Zr-alloyed SrTiO$_3$ perovskite with 1 Zr on the Ti sublattice per 8 formula units, stress-free, space group R3 by DFT (PBEsol) (remark: not checked against measurements) → computed band gap 2.30 eV